Simulation summary

We ran optB88-vdW on Na2YAuCl6 (sodium yttrium gold chloride) (space group Fm-3m) and found that its hole conductivity effective mass (directional harmonic mean) is 0.789 m_e.
When KInTe2 (space group I4/mcm) (+1.5% biaxial strain in the (110) plane) is calculated with PBE, the hole conductivity effective mass (directional harmonic mean) is 0.654 m_e, the elastic strain energy is 1.834 meV atom⁻¹ and the average in-plane normal stress (+ tensile, − compressive) is 0.541 GPa.
We ran PBE on La2SO6 (space group C2/c) (+1.6% biaxial strain in the (010) plane) (remark: doubtful) and found that its hole conductivity effective mass (directional harmonic mean) is 2.946 m_e.
When O5Sb2 (space group P21/c) is calculated with PBEsol (remark: doubtful), the hole conductivity effective mass (directional harmonic mean) is 0.854 m_e.